Task: estimate the HSE06@PBE result for CdZn3SO3 [Pm] (+0.75% biaxial strain in the (001) plane).
Answer: theoretical smallest direct gap 1.496 eV

Q: What does PBE give for Sn2CoCu5 [Pmm2]?
A: The density of states at the Fermi level is 0.560 states/eV per atom.

Task: estimate the HSEsol result for TiSnBa2O6 [Pmm2] (at the lattice parameters of Sr2SnTiO6).
Answer: theoretical smallest direct gap 3.997 eV

Task: estimate the MACE-MPA-0 (machine-learned potential) result for Al2Ti5C3 MAX phase (under biaxial strain of -3% in the (0001) plane).
Answer: volume 12.6 Å³ per atom

Task: estimate the PBEsol result for GeTiO3 [R-3] (under biaxial strain of -1% in the (0001) plane).
Answer: electron effective mass 1.41 electron masses

Task: estimate the r2SCAN result for α-B [R-3m] (+1.5% uniaxial strain along [1-100]) (remark: without LO-TO splitting).
Answer: highest zone-center phonon 1186 cm⁻¹

Q: What does PBEsol give for Pb2SnTiSe6 [Pmm2]?
A: The density of states within about 0.2 eV of the Fermi level is 0.149 states/eV per atom.

Q: What does PET-MAD-S 1.6 (machine-learned potential) give for Cu2HgTiTe4 [I-42m]?
A: The lowest optical phonon at the zone centre (negative if imaginary) is 35.92 cm⁻¹.